* rhombohedral In₂Al₃N₄As in R3m: HSE06 enthalpy of formation -0.6 eV/atom
* Ge2SSeTe2 in P3m1: rVV10 enthalpy of formation 0.0 eV/atom
* orthorhombic TlLiCu₂Br₄ in I222: MS2 (remark: doubtful: it includes the strain energy of another functional's geometry) enthalpy of formation -0.7 eV/atom
* defect stannite ZnGa₂S₄: r2SCAN enthalpy of formation -0.9 eV/atom
* tetragonal Mg₆CuAg in I4/mmm: PET-OMat-S (machine-learned potential) enthalpy of formation -0.1 eV/atom
* hexagonal Mg₄Cu₂SnGe in P6̄m2: r2SCAN enthalpy of formation 0.0 eV/atom
* cubic TiWMoIr in F4̄3m: PET-OMat-S (machine-learned potential) enthalpy of formation -0.3 eV/atom
* ScTiFe4 in F-43m: PBEsol (remark: doubtful) enthalpy of formation -0.3 eV/atom
* cubic CsPd₂H in Fd3̄m: MACE-MPA-0 (machine-learned potential) enthalpy of formation -0.2 eV/atom
* tetragonal CaZnCl₄ in I4₁/a: r2SCAN+D3(BJ)-ATM enthalpy of formation -2.1 eV/atom
* monoclinic TaSnSi₂CGe₃ in Cm: HSE06 enthalpy of formation 0.4 eV/atom
* tetragonal CdFeSn in P4/nmm: r2SCAN+rVV10 enthalpy of formation 0.2 eV/atom
* hexagonal LaAu₅ in P6/mmm: HSE06 enthalpy of formation -0.5 eV/atom
* trigonal HfTiSe₂Te₂ in P3m1: PET-OMAD-S (machine-learned potential) (remark: doubtful: it includes the strain energy of another functional's geometry) enthalpy of formation -1.0 eV/atom
* RbTaOBr4 in C2: LDA enthalpy of formation -1.9 eV/atom
* tetragonal AgCu₂Al in P4/mmm: HSE06 (remark: doubtful: it includes the strain energy of another functional's geometry) enthalpy of formation -0.1 eV/atom